{"formula": "Cs2AgRhCl6", "sg": "P-3m1", "xc": "vdW-DF3-opt2", "heat of formation [eV atom⁻¹]": -1.4}
{"formula": "ordered Cd0.75Zn0.25Se", "sg": "P3m1", "xc": "DFT-r2SCAN", "heat of formation [eV atom⁻¹]": -0.8}
{"formula": "PdPt3Sn4", "sg": "Pm", "xc": "rMS-RPBEl", "heat of formation [eV atom⁻¹]": -0.6}
{"formula": "Li3TaS3Te", "sg": "R3m", "xc": "DFT (LDA)", "remark": "doubtful: it includes the strain energy of another functional's geometry", "heat of formation [eV atom⁻¹]": -1.0}
{"formula": "RuRh2Pt", "sg": "P4/mmm", "xc": "SCAN", "heat of formation [eV atom⁻¹]": -0.1}
{"formula": "In5PAs2Sb2", "sg": "R3m", "xc": "PET-MAD-S 1.6 (machine-learned potential)", "heat of formation [eV atom⁻¹]": -0.3}
{"formula": "La2AgAl7", "sg": "P4mm", "xc": "DFT-PBEsol", "heat of formation [eV atom⁻¹]": -0.4}
{"formula": "Ta2VPt", "sg": "P4/mmm", "xc": "MACE-MPA-0 (machine-learned potential)", "heat of formation [eV atom⁻¹]": -0.3}